First-principles data

SiSe₂O₆ [P2₁/c] | r2SCAN+D3(BJ) | hole effective mass m_h* harmonically averaged over directions: 2.741 m_0 | highest zone-center phonon frequency of the computed cell: 888.6 cm-1